Computed values

Ti4Hf3C3N4 (space group I4mm), O substituting for N (site 2 of 4), 25% O | HISS | density of states within about 0.4 eV of the Fermi energy 0.238 states/eV per atom
AlGa2Pt4Sr (space group #166), substitutional sodium on the strontium site (Na_Sr), site fraction 1/4 | LDA | density of states within about 0.4 eV of the Fermi energy 0.372 states/eV per atom
Bi8Pd3Pt (space group #148) | HISS | density of states within about 0.4 eV of the Fermi energy 0.341 states/eV per atom
L12 Pd3V, substitutional bismuth on the palladium site (Bi_Pd), site fraction 1/24 | r2SCAN | density of states within about 0.4 eV of the Fermi energy 0.725 states/eV per atom | spin polarisation in the vicinity of the Fermi level 66.65 % | M_tot per cell 15.13 μ_B | maximum local spin moment 1.972 μ_B
Au3PdSr4Zn4 (space group #6) | PBEsol | density of states within about 0.4 eV of the Fermi energy 0.542 states/eV per atom | G_Hill 21.29 GPa | isotropic Young's modulus in the Voigt–Reuss–Hill (VRH) scheme 56.92 GPa | highest Gamma-point phonon wavenumber of the calculated cell 155.0 cm-1 | E_mix (ref. SrPdZn and SrAuZn, both Pnma) 1.098 meV/atom | ν_VRH 0.337
AgAu2InSb2 (space group #115), substitutional lead on the silver site (Pb_Ag), site fraction 1/4 | GAM | density of states within about 0.4 eV of the Fermi energy 0.373 states/eV per atom
Al2ScSi2 (space group #164), substitutional manganese on the scandium site (Mn_Sc), 16.7% Mn doping | r2SCAN (remark: doubtful: the k-mesh, or the interpolation on it, may be too coarse) | density of states within about 0.4 eV of the Fermi energy 0.312 states/eV per atom
As4CaLi2Zr (space group #99), neutral antisite arsenic on the lithium sublattice (As_Li), 32-atom simulation cell | PBEsol | density of states within about 0.4 eV of the Fermi energy 0.262 states/eV per atom
BaFeP (space group #129), neutral barium vacancy (V_Ba), 24-atom simulation cell | LDA | density of states within about 0.4 eV of the Fermi energy 0.786 states/eV per atom
La8AsSe4S3 (space group R-3m), neutral S vacancy, 32-atom cell | r2SCAN | density of states within about 0.4 eV of the Fermi energy 0.556 states/eV per atom
Hf2NbS8Zr (space group #6), neutral interstitial sulfur (S_i), 24-atom simulation cell | rVV10 | density of states within about 0.4 eV of the Fermi energy 0.192 states/eV per atom
NiAs-type CuSn, substitutional antimony on the copper site (Sb_Cu), site fraction 1/16 | r2SCAN | density of states within about 0.4 eV of the Fermi energy 0.344 states/eV per atom